DFT results

compound	space group	case	functional	remark	result
cubic HfTiW$_4$	F$\bar{4}$3m	-	LDA	-	density of states N(E) averaged over approximately E$_F$ ± 0.4 eV 0.500 states/eV per atom
Zr2SSeTe2	P3m1	-	LDA+SOC	-	density of states N(E) averaged over approximately E$_F$ ± 0.4 eV 0.352 states/eV per atom
tetragonal NbZn$_3$Pt$_4$	I4/mmm	-	PBEsol	-	density of states N(E) averaged over approximately E$_F$ ± 0.4 eV 0.639 states/eV per atom; polycrystalline shear modulus in the Voigt-Reuss-Hill approximation 63.03 GPa; VRH Young's modulus 172.1 GPa; largest normal-mode wavenumber at the simulation cell's Brillouin-zone center 226.3 cm-1; enthalpy of mixing ΔH$_{mix}$ from the P4/mmm end members NbPt and ZnPt 153.9 meV atom⁻¹; polycrystalline Poisson's ratio ν (Hill average) 0.365
monoclinic Ba$_4$PtP	P2/m	-	r2SCAN+SOC	-	density of states N(E) averaged over approximately E$_F$ ± 0.4 eV 0.656 states/eV per atom
BaSrAu	P2/m	-	HSE06	-	density of states N(E) averaged over approximately E$_F$ ± 0.4 eV 0.748 states/eV per atom; largest normal-mode wavenumber at the simulation cell's Brillouin-zone center 101.7 cm-1
Sr2CuO3	Immm	-	r2SCAN	-	density of states N(E) averaged over approximately E$_F$ ± 0.4 eV 0.120 states/eV per atom
rhombohedral Ge$_2$Si$_3$C$_2$	R3m	at 6 GPa	SCAN+rVV10	-	density of states N(E) averaged over approximately E$_F$ ± 0.4 eV 0.141 states/eV per atom
Ir2Ni4In2BC	I4/mmm	-	r2SCAN	-	density of states N(E) averaged over approximately E$_F$ ± 0.4 eV 0.488 states/eV per atom; largest normal-mode wavenumber at the simulation cell's Brillouin-zone center 853.3 cm-1; enthalpy of mixing ΔH$_{mix}$ from the P4/mmm end members IrNi$_2$InB and IrNi$_2$InC 1.442 meV atom⁻¹
FeIr4	I4/m	-	r2SCAN	not the ground state	density of states N(E) averaged over approximately E$_F$ ± 0.4 eV 0.781 states/eV per atom; DOS spin polarization near E$_F$ -2.41 %; largest on-site spin moment 3.248 μ_B
tetragonal MgCu$_4$P$_2$	P4$_2$/mnm	-	rVV10	-	density of states N(E) averaged over approximately E$_F$ ± 0.4 eV 0.165 states/eV per atom
Ru2Co2Ni	P2/m	-	r2SCAN	-	density of states N(E) averaged over approximately E$_F$ ± 0.4 eV 1.075 states/eV per atom; DOS spin polarization near E$_F$ -33.47 %; largest on-site spin moment 2.072 μ_B
monoclinic La$_6$As$_2$SbBi$_2$P	C2/m	-	PBEsol	-	density of states N(E) averaged over approximately E$_F$ ± 0.4 eV 0.253 states/eV per atom; polycrystalline shear modulus in the Voigt-Reuss-Hill approximation 34.20 GPa; VRH Young's modulus 86.72 GPa; largest normal-mode wavenumber at the simulation cell's Brillouin-zone center 208.8 cm-1; enthalpy of mixing ΔH$_{mix}$ from the C2/m end members La$_6$As$_2$SbBi$_3$ and La$_6$As$_2$SbP$_3$ 10.25 meV atom⁻¹; polycrystalline Poisson's ratio ν (Hill average) 0.268
Ni9InSb2	P-3m1	-	LDA	-	density of states N(E) averaged over approximately E$_F$ ± 0.4 eV 0.668 states/eV per atom
orthorhombic W$_3$Zn$_2$CdMg$_6$	Fmmm	-	PBEsol	-	density of states N(E) averaged over approximately E$_F$ ± 0.4 eV 0.816 states/eV per atom
tetragonal CdTlCl	P4/nmm	-	vdW-DF3-opt1	-	density of states N(E) averaged over approximately E$_F$ ± 0.4 eV 0.113 states/eV per atom
TaN	P63/mmc	-	PBEsol	-	density of states N(E) averaged over approximately E$_F$ ± 0.4 eV 0.180 states/eV per atom; largest normal-mode wavenumber at the simulation cell's Brillouin-zone center 673.8 cm-1
Cu2VTe4	P-42m	-	r2SCAN+D3(BJ)	-	density of states N(E) averaged over approximately E$_F$ ± 0.4 eV 0.644 states/eV per atom; largest normal-mode wavenumber at the simulation cell's Brillouin-zone center 320.3 cm-1
tetragonal Mg$_2$HfZr$_3$In$_6$	I4mm	at 4.5 GPa	WC	-	density of states N(E) averaged over approximately E$_F$ ± 0.4 eV 0.545 states/eV per atom
tetragonal TaMnRu$_2$	P4/mmm	-	r2SCAN	-	density of states N(E) averaged over approximately E$_F$ ± 0.4 eV 0.487 states/eV per atom; DOS spin polarization near E$_F$ 64.74 %; largest on-site spin moment 3.778 μ_B
trigonal Ti$_5$VCN$_5$	P3m1	-	LDA	-	density of states N(E) averaged over approximately E$_F$ ± 0.4 eV 0.449 states/eV per atom
tetragonal MnCuFe$_2$Pt$_2$Ni$_6$	I4mm	-	PBEsol	-	density of states N(E) averaged over approximately E$_F$ ± 0.4 eV 1.087 states/eV per atom; DOS spin polarization near E$_F$ -26.77 %; polycrystalline shear modulus in the Voigt-Reuss-Hill approximation 91.47 GPa; VRH Young's modulus 239.9 GPa; largest normal-mode wavenumber at the simulation cell's Brillouin-zone center 286.5 cm-1; largest on-site spin moment 3.328 μ_B
LaAg3Al2	P6/mmm	-	PBEsol+SOC	-	density of states N(E) averaged over approximately E$_F$ ± 0.4 eV 0.576 states/eV per atom
tetragonal WTi$_5$C$_3$N$_3$	P4mm	on the lattice of HfTi5C3N3	r2SCAN	-	density of states N(E) averaged over approximately E$_F$ ± 0.4 eV 0.331 states/eV per atom
tetragonal TaPdRhAl	I4/mmm	-	PBEsol	-	density of states N(E) averaged over approximately E$_F$ ± 0.4 eV 0.433 states/eV per atom; polycrystalline shear modulus in the Voigt-Reuss-Hill approximation 106.9 GPa; VRH Young's modulus 276.3 GPa; largest normal-mode wavenumber at the simulation cell's Brillouin-zone center 355.0 cm-1; enthalpy of mixing ΔH$_{mix}$ from the P4/mmm end members TaRh$_2$Al and TaPd$_2$Al -8.913 meV atom⁻¹; polycrystalline Poisson's ratio ν (Hill average) 0.292